## CuZn3InS5 (P1), Cl substituting for S (site 2 of 10), 10% Cl
DFT (r2SCAN) results
remark: doubtful: the moment doesn't fit the electron count, so bands are partly filled on this k-mesh
net spin moment of the cell: 0.889 μB
largest spin moment on one atom: 0.221 μB

## MgCN2 (R-3m), Co substituting for Mg, 1 in 16
AM05 results
net spin moment of the cell: 3 μB
largest spin moment on one atom: 2.438 μB